tetragonal Al6 Ca1 Cu1 in P4/mmm, no. 123 | DFT (PBEsol) | phonon-limited resistivity at 300 K 12.6 μΩ cm
tetragonal Ir1 La1 P1 Si1 in P4/nmm, no. 129 | DFT (r2SCAN) | phonon-limited resistivity at 300 K 42.7 μΩ cm
tetragonal Cu1 Hf1 Ti1 Zn1 in P4mm, no. 99, on the lattice of HfTiAuCu | DFT (r2SCAN) | phonon-limited resistivity at 300 K 23.0 μΩ cm
GeHf2SiSb2 in P-4m2 | DFT (PBEsol) | phonon-limited resistivity at 300 K 19.1 μΩ cm
delta′-NbN in P63/mmc, no. 194, -1.6% uniaxial strain along [0001] | DFT (PBEsol) | phonon-limited resistivity at 300 K 13.2 μΩ cm; vs measured: unstrained NbN (phase not stated): resistivity = 60 μΩ cm (293 K)
BaRhAg2 in R3m | DFT (r2SCAN) | phonon-limited resistivity at 300 K 12.2 μΩ cm
tetragonal Hf1 Sn1 Ti1 W1 in P4mm, no. 99 | DFT (r2SCAN) | phonon-limited resistivity at 300 K 35.6 μΩ cm
tetragonal Cu1 Mg1 Y2 in P4mm, no. 99 | DFT (PBEsol) (remark: doubtful) | phonon-limited resistivity at 300 K 96.8 μΩ cm
hexagonal Hf1 Os1 P1 in P-62m, no. 189, on the lattice of TiOsP | DFT (PBEsol) | phonon-limited resistivity at 300 K 109.8 μΩ cm
orthorhombic Au2 Ge1 Mg1 Sr1 in Imm2, no. 44 | DFT (PBEsol) | phonon-limited resistivity at 300 K 21.3 μΩ cm
BaPtCu in P-6m2, on the lattice of BaPtZn | DFT (r2SCAN) | phonon-limited resistivity at 300 K 12.9 μΩ cm
V3ZnC2 in P63/mmc | DFT (PBEsol) | phonon-limited resistivity at 300 K 33.1 μΩ cm
CaPd2Sn in P4/mmm | DFT (PBEsol) | phonon-limited resistivity at 300 K 16.7 μΩ cm
TaAl in P4/nmm | DFT (r2SCAN) | phonon-limited resistivity at 300 K 21.0 μΩ cm; vs measured: TaAl (phase not stated): resistivity = 27 μΩ cm
tetragonal Mo5 W1 in P4/mmm, no. 123 | DFT (PBEsol) | phonon-limited resistivity at 300 K 5.9 μΩ cm
TiNbWRu in Pmmm | DFT (r2SCAN) | phonon-limited resistivity at 300 K 9.7 μΩ cm